compound  symmetry  case  method  remark  result
4H-carborundum  P63mc, no. 186  complex formed by a chlorine-on-carbon substitution and a vanadium-on-silicon substitution, on the quasi-cubic site of C and the quasi-cubic site of Si, net spin 3 μB at charge +1 and 2 μB at charge 0  HISS  the spin is unsure; this method missed its lab check  trap level E_t − E_v (1+/0) 3.09 eV; trap depth E_c − E_t (1+/0) 0.59 eV
InAl3As4  P-43m  C on Al's site, an ordered alloy  DD-RSH-CAM  this method missed its lab check  trap level E_t − E_v (1+/0) 1.36 eV; trap depth E_c − E_t (1+/0) 0.90 eV; trap level E_t − E_v (0/1−) 1.68 eV; trap depth E_c − E_t (0/1−) 0.58 eV
monoclinic hafnium(IV) oxide  -  interstitial silicon atom  DD-RSH-CAM  a lower state may be missing; this method missed its lab check  trap level E_t − E_v (0/2−) 5.89 eV; trap depth E_c − E_t (0/2−) 0.95 eV
Al4Sb3As  P-43m, no. 215  sulfur-on-antimony substitution, an ordered alloy  HSE06 + a hydrogenic model with r²SCAN's band mass  spin-orbit coupling matters here, and is left out; this method missed its lab check  trap level E_t − E_v (1+/0) 1.40 eV; trap depth E_c − E_t (1+/0) 0.02 eV
F on Se's site in free-standing monolayer WSe2 (2H) under 2% biaxial tension  -  -  r²SCAN+rVV10 + SOC  such values missed their lab check  trap level E_t − E_v (1+/0) 0.41 eV; trap depth E_c − E_t (1+/0) 0.76 eV; Fermi-level position of the +1/0 charge-state transition, with the vacuum level as zero -4.76 eV; trap level E_t − E_v (0/1−) 1.53 eV; trap depth E_c − E_t (0/1−) -0.37 eV; Fermi-level position of the 0/-1 charge-state transition, with the vacuum level as zero -3.64 eV
HfZrO4 (hafnium zirconate)  Cmmm, no. 65  rhenium-on-hafnium substitution  G0W0@r²SCAN + r²SCAN relaxation energies  spin-orbit coupling matters here, and is left out; less sure for a partly filled d or f shell; the host's gap may be too narrow; not converged with the cell's size; not checked against measurements  trap level E_t − E_v (3+/2+) 1.65 eV
luzonite Ga3AlAs4  P-43m, no. 215  phosphorus-on-gallium substitution, an ordered alloy  r²SCAN with HSE06 band edges  -  trap level E_t − E_v (2+/1+) 0.62 eV; trap depth E_c − E_t (2+/1+) 1.05 eV; trap level E_t − E_v (1+/0) 0.99 eV; trap depth E_c − E_t (1+/0) 0.68 eV
zinc-blende gallium(III) antimonide  -  platinum-on-gallium substitution  HSE  an unsure finite-size correction; spin-orbit coupling matters here, and is left out; less sure for a partly filled d or f shell; a charge may not be stable  trap level E_t − E_v (1−/2−) 0.72 eV; trap depth E_c − E_t (1−/2−) 0.16 eV
zinc-blende InP  F-43m  Si on In's site next to a vacancy of P, in its lowest form at each charge  HSE  the pair may not be bound  trap level E_t − E_v (2+/1+) 0.67 eV; pressure dependence of the (+2/+1) level above E_V, d(E_T − E_V)/dP -123 meV/GPa; shift per unit pressure of the (+2/+1) trap depth measured from the conduction band edge, E_C − E_T 211 meV/GPa
beta-trisilicon tetranitride  -  titanium-vacancy pair (Ti_Si–v_N), on the N site with 3 Si neighbours at a mean 1.73 Å, net spin 0 μB at charge +3 and 1 μB at charge +2, in a metastable form at charge +2  HISS  it has rearranged away from the named sites; one charge is never the lowest (negative U); this method missed its lab check  trap level E_t − E_v (3+/2+) 1.45 eV; trap depth E_c − E_t (3+/2+) 5.18 eV
bixbyite diindium trioxide  -  nitrogen-vacancy pair (N_O–v_In), on the In site with 6 O neighbours at a mean 2.19 Å, net spin 1 μB at charge +1 and 2 μB at charge 0, in a metastable form at charge +1  r²SCAN  one charge is never the lowest (negative U); this method missed its lab check  trap level E_t − E_v (1+/0) 1.10 eV; trap depth E_c − E_t (1+/0) 0.57 eV
α-aluminum(III) oxide  R-3c, no. 167  silicon-zirconium pair (Si_Al–Zr_Al), in its lowest form at each charge  HSE  not checked against measurements  trap level E_t − E_v (0/2−) 7.37 eV; pressure dependence of the (0/-2) level above E_V, d(E_T − E_V)/dP 31 meV/GPa; shift per unit pressure of the (0/-2) trap depth measured from the conduction band edge, E_C − E_T 20 meV/GPa
rhombohedral barium metatitanate  -  silicon-on-oxygen substitution  r²SCAN with HSE06 band edges  an unsure finite-size correction; the host's gap is unsure  trap level E_t − E_v (6+/4+) 2.55 eV; trap depth E_c − E_t (6+/4+) 1.41 eV
α-gallium mononitride  -  iron-vacancy pair (Fe_Ga–v_N), net spin 5 μB at charge +1 and 4 μB at charge 0  HSE  -  trap level E_t − E_v (1+/0) 1.54 eV; trap depth E_c − E_t (1+/0) 1.67 eV
zircon-type hafnium(IV) silicate  -  aluminum-hydrogen pair (Al_Si–H_i), in its lowest form at each charge  DD-r²SCAN  not checked against measurements  trap level E_t − E_v (1+/0) 1.04 eV; pressure dependence of the (+1/0) level above E_V, d(E_T − E_V)/dP -4 meV/GPa; shift per unit pressure of the (+1/0) trap depth measured from the conduction band edge, E_C − E_T 28 meV/GPa
cubic yttrium sesquioxide  Ia-3, no. 206  fluorine-zirconium pair (F_O–Zr_Y), in its lowest form at each charge  DD-r²SCAN  not checked against measurements  trap level E_t − E_v (1+/0) 5.58 eV; pressure dependence of the (+1/0) level above E_V, d(E_T − E_V)/dP 19 meV/GPa; shift per unit pressure of the (+1/0) trap depth measured from the conduction band edge, E_C − E_T 10 meV/GPa
Aurivillius-phase strontium bismuth tantalum oxide  Cmc21, no. 36  tungsten-on-strontium substitution  G0W0@r²SCAN + r²SCAN relaxation energies  spin-orbit coupling matters here, and is left out; less sure for a partly filled d or f shell; the host's gap is unsure; a doubtful quasiparticle; not converged with the cell's size; not checked against measurements  trap level E_t − E_v (1+/0) 3.92 eV
an extra Co atom in amorphous MgAl2O4  -  mean over cells' lowest sites  HSE06 on r²SCAN geometries  not checked against measurements; a learned potential made the glass  trap level E_t − E_v (3+/2+) 0.23 eV; trap level E_t − E_v (2+/1+) 3.12 eV; trap level E_t − E_v (1+/1−) 4.44 eV
wurtzite aluminium nitride  P63mc, no. 186  arsenic-on-aluminum substitution, net spin 1 μB at charge +1 and 0 μB at charge 0  HISS  one charge is never the lowest (negative U); this method missed its lab check  trap level E_t − E_v (1+/0) 3.36 eV; trap depth E_c − E_t (1+/0) 3.25 eV
cubic aluminium antimonide  -  copper-on-aluminum substitution  r²SCAN+rVV10 with HSE06 band edges  spin-orbit coupling matters here, and is left out; less sure for a partly filled d or f shell; this method missed its lab check  trap level E_t − E_v (1−/2−) 0.84 eV; trap depth E_c − E_t (1−/2−) 0.91 eV
CuAu-I ordered InGaAs2  -  tellurium-vacancy pair (Te_As–v_Ga), an ordered alloy, in its lowest form at each charge  HSE  not checked against measurements  trap level E_t − E_v (1−/2−) 0.35 eV; pressure dependence of the (-1/-2) level above E_V, d(E_T − E_V)/dP -15 meV/GPa; shift per unit pressure of the (-1/-2) trap depth measured from the conduction band edge, E_C − E_T 119 meV/GPa
Si2CN4 (silicon carbodiimide nitride)  Aea2, no. 41  beryllium-on-carbon substitution  r²SCAN with HSE06 band edges  an unsure finite-size correction; the host's gap may be too narrow  trap level E_t − E_v (4+/3+) 0.50 eV; trap depth E_c − E_t (4+/3+) 5.27 eV
(OH)_Te in free-standing monolayer GaTe  -  -  HSE  such values missed their lab check  trap level E_t − E_v (1+/0) 1.10 eV; trap depth E_c − E_t (1+/0) 1.07 eV; Fermi-level position of the +1/0 charge-state transition, with the vacuum level as zero -4.63 eV; trap level E_t − E_v (0/1−) 1.40 eV; trap depth E_c − E_t (0/1−) 0.77 eV; Fermi-level position of the 0/-1 charge-state transition, with the vacuum level as zero -4.32 eV
B1 magnesium monoxide  -  niobium-on-magnesium substitution, net spin 0 μB at charge +3 and 1 μB at charge +2  DD-r²SCAN  -  trap level E_t − E_v (3+/2+) 3.52 eV; trap depth E_c − E_t (3+/2+) 5.10 eV